Calculated properties

monoclinic Li3TcO5 [P2_1/m] was studied in r2SCAN+rVV10, where its volume per atom equals 11 Å3/atom. a (100)-oriented orthorhombic Yb3GeO surface [Pnma] was studied in r2SCAN+rVV10, where its surface energy per unit area equals 1.4 J/m^2.